Formula  Symmetry  Case  Method  Remark  Result
Fe5CoPt4  No. 47  -  OFR2  -  density of electronic states g(E) within roughly 0.2 eV on either side of the Fermi level 0.767 states/eV per atom; spin polarization around the Fermi energy -50.63 %; highest spin moment of any atom 2.941 Bohr magnetons
Ta5W  Cmmm  (100) surface, 13.8 Å film  DFT-PBEsol  -  surface energy 2.8 J m⁻²
Sr2MgPt2Sn3  No. 8  Cd substitutional on Sn (Cd_Sn) (site 3 of 3), 1 in 12  r2SCAN+D3(BJ)  -  substitutional energy 0.7 eV
Ti2PdCu2Zn2  No. 166  -  HISS  -  density of electronic states g(E) within roughly 0.4 eV on either side of the Fermi level 0.338 states/eV per atom; spin polarization around the Fermi energy -5.45 %; highest spin moment of any atom 0.571 Bohr magnetons
Ta2WCu (110) surface  No. 123  4.6 Å film  r2SCAN+SOC  -  theoretical energy band gap 0.0 eV
Ti5Rh4Pt  No. 123  -  HISS  -  density of electronic states g(E) within roughly 0.2 eV on either side of the Fermi level 0.633 states/eV per atom
BaPdCl4  No. 60  Cu substitutional on Pd (Cu_Pd), 1 in 4  TASK  -  net μ_spin per cell 1.015 Bohr magnetons; highest spin moment of any atom 0.549 Bohr magnetons
La2Rh2Bi  -  (100) slab, about 8 Å thick (on the ordered crystal's own axes), with Pr for the outermost La  DFT-PBEsol  -  avg. NN distance rNN 2.666 Å; z_max − z_min of the atomic positions 6.182 Å; nearest-neighbor distance between a substituted site and the rest of the film 2.579 Å
Zr2Ta2MoC5  No. 44  -  DFT-HSE06  -  density of electronic states g(E) within roughly 0.2 eV on either side of the Fermi level 0.250 states/eV per atom
YAlCO  No. 186  -  MACE-MPA-0 (machine-learned potential)  -  Hill shear modulus 96.06 GPa; Hill-averaged Young's modulus 240.1 GPa; elastic stiffness constant C11 302.4 GPa; elastic stiffness constant C12 102.0 GPa; elastic stiffness constant C13 97.81 GPa; elastic stiffness constant C33 246.4 GPa
IrGe2  No. 225  neutral Ir vacancy (V_Ir), 24-atom cell  mBEEF  -  density of electronic states g(E) within roughly 0.4 eV on either side of the Fermi level 0.443 states/eV per atom
SnZrNb2S8  No. 156  neutral S vacancy (V_S) (site 3 of 8), 48-atom cell, from the pure elements  HSE06+D3(BJ)  doubtful: it includes the strain energy of another functional's geometry  energy of formation 4.3 eV